First-principles data

We ran PET-OMat-S (machine-learned potential) on Sb2MnFeO6 (space group R3, #146) (remark: not the ground state) and found that its maximum phonon frequency at Γ (simulation cell) is 606.3 1/cm.
We ran r²SCAN on NaCl-type scandium arsenide and found that its maximum phonon frequency at Γ (simulation cell) is 242.8 1/cm.
When sodium bismuthate (space group R-3c, #167) is calculated with r²SCAN, the maximum phonon frequency at Γ (simulation cell) is 667.2 1/cm.
When ordered Mg0.5Zn0.5O (space group P4/mmm, #123) is calculated with r²SCAN (remark: doubtful), the maximum phonon frequency at Γ (simulation cell) is 518.7 1/cm.
When Y4AsPS3 (space group P-6m2, #187) is calculated with PET-OMat-S (machine-learned potential), the maximum phonon frequency at Γ (simulation cell) is 358.7 1/cm and the alloy formation enthalpy from the P-6m2 parent compounds Y4P2S3 and Y4As2S3 is 8.711 meV per atom.
When CdSnHg2TeS3 (space group I4/mmm, #139) is calculated with SevenNet-l3i5 (machine-learned potential), the maximum phonon frequency at Γ (simulation cell) is 228.8 1/cm.
We ran MACE-MPA-0 (machine-learned potential) on Zn2Cd2S3Se (space group Amm2, #38) and found that its maximum phonon frequency at Γ (simulation cell) is 284.6 1/cm and its alloy formation enthalpy from the Amm2 parent compounds Zn4S3Se and Cd4S3Se is 14.39 meV per atom.
We ran SevenNet-l3i5+D3(BJ) (machine-learned potential) on Cs2SnBrClI4 (space group I4mm) and found that its maximum phonon frequency at Γ (simulation cell) is 242.0 1/cm and its alloy formation enthalpy from the I4/mmm parent compounds Cs2SnBr2I4 and Cs2SnCl2I4 is -0.057 meV per atom.
When In2Al2As3Sb (space group Pmm2) is calculated with PBEsol, the maximum phonon frequency at Γ (simulation cell) is 335.6 1/cm.
When CsRbSnI6 (space group F-43m) is calculated with PBEsol, the maximum phonon frequency at Γ (simulation cell) is 160.0 1/cm.
When sphalerite-type cadmium telluride is calculated with Stillinger-Weber (force field), the maximum phonon frequency at Γ (simulation cell) is 203.8 1/cm.
We ran PBE on a sheet of SnPbPt2S3Se5 and found that its maximum phonon frequency at Γ (simulation cell) is 305.7 1/cm and its mixing energy relative to isostructural Sn2Pt2S3Se5 and Pb2Pt2S3Se5 sheets is 2.223 meV per atom.